First-principles data

## TaNi₂ in Fd3̄m, cubic
HSE06 results
near-Fermi-level density of states (DOS, window half-width ≈ 0.4 eV): 0.995 states/eV per atom
maximum phonon frequency at Γ (simulation cell): 398.1 cm⁻¹